First-principles data

rock-salt MgO, share: 39.0
functional: HSE06's form, relaxed
hole self-trapping energy in the relaxed hybrid: 0.12 eV
depth of the self-trapped hole's level in the relaxed hybrid: 1.36 eV